Simulation summary

rVV10 predicts that 1T-tantalum(IV) selenide (+1% uniaxial strain along [1-100]) has a frequency of the lowest Γ-point optical mode (negative values denote imaginary frequencies) of 136.7 cm-1.